First-principles data

crystal  case  theory  remark  (+1/0) charge transition level above the VBM of 4H-SiC [eV]
interstitial C at the interfaces of SiO2 with both polar surfaces of 4H-SiC  2.1 Å into the amorphous SiO2 from interface 1, the Si face, (0001), of 4H-SiC against SiO2, bonded to 1 O at charge +2, bonded to 1 H + 1 O + 1 Si at charge -1  HISS  one site in one model; a metastable level in HSE06; the defect moves or rebonds away from this site; the same calculation in HSE06 missed its lab check  0.66